Calculated properties

| Crystal | Space group | measured | Functional | Calculated bandgap [eV] |
|---|---|---|---|---|
| tetragonal Ni2MnGa | I4/mmm, #139 | Ni2MnGa (phase not stated): band gap 0 eV (metallic, no gap) | PBEsol | 0.0 |